r2SCAN+D3(BJ)-ATM run on CuAl3As2Se2 (P-4m2) finished: frequency of the lowest Γ-point optical mode (negative values denote imaginary frequencies) = 60.77 cm-1, ε_∞ (isotropic average) = 7.561, mean long-wavelength refractive index = 2.750